DFT results

Q: What does DFT (r2SCAN) give for SrAgGa2Al in I-4m2?
A: The 4d orbital population per Ag atom (occupied states) is 9.7, the DOS-weighted average of E − E_F over occupied Ag 4d states is -5.15 eV, the 4s orbital population per Ga atom (occupied states) is 1.2, the DOS-weighted average of E − E_F over occupied Ga 4s states is -6.60 eV, the 4p orbital population per Ga atom (occupied states) is 2.6 and the DOS-weighted average of E − E_F over occupied Ga 4p states is -2.47 eV.

Task: estimate the r2SCAN+rVV10 result for FeThBr in P-3m1.
Answer: net magnetic moment μ 0.35 μ_B/atom

Task: estimate the r2SCAN+rVV10 result for Al1 As1 Se4 in No. 15.
Answer: valence-band separation E_v1 − E_v2 0.00 eV

Q: What does DFT (r2SCAN) give for Os2 U2 Zn1 in No. 71?
A: The 6d-projected local density of states at the Fermi level per eV per uranium atom is 0.45, the 5f-projected local density of states at the Fermi level per eV per uranium atom is 2.38, the 5d-projected local density of states at the Fermi level per eV per osmium atom is 0.27 and the 3d-projected local density of states at the Fermi level per eV per zinc atom is 0.021.

Task: estimate the r2SCAN+rVV10 result for C24H10Cl4N2 in No. 15.
Answer: minimum carbon–hydrogen bond distance d_min 1.08 Å, minimum carbon–nitrogen bond distance d_min 1.16 Å, nearest-neighbour C–C distance 1.36 Å and minimum carbon–chlorine bond distance d_min 1.70 Å

Q: What does DFT (r2SCAN) give for Ga3 Re1 in No. 136?
A: The reflectance at a wavelength of 450 nm is 38 %, the reflectance at a wavelength of 550 nm is 37 %, the reflectance at a wavelength of 633 nm is 40 % and the reflectance at a wavelength of 650 nm is 41 %.

Task: estimate the r2SCAN+rVV10 result for C2H8BrN in No. 15.
Answer: m_e* 1.10 m_0

Task: estimate the DFT (r2SCAN) result for Sr6CaH12 in R-3.
Answer: ρλ product along the least favorable axis 60.8 ×10⁻¹⁶ Ω m² and degree of spin polarization of the current -26 %